{"formula": "triclinic Ag8Hg7CrSb8Se16", "sg": "P1", "xc": "r²SCAN+rVV10", "relative increase in magnetic moments upon 1% volume expansion [%]": -0.08}